Calculated properties

According to HSE06, Tc on Mg's site in MgO [Fm-3m] (charge +2, spin 3/2, about Oh symmetry, nucleus: Tc with 6 O at 2.02 Å, part of the defect and with the most spin) (remark: transition-metal guests' couplings missed their lab check; the orbital term is left out, and may be large) has an isotropic ⁹⁹Tc hyperfine coupling a of -340 MHz and a technetium-99 anisotropic hyperfine coupling b (A∥ = a + 2b) of 0.00 MHz.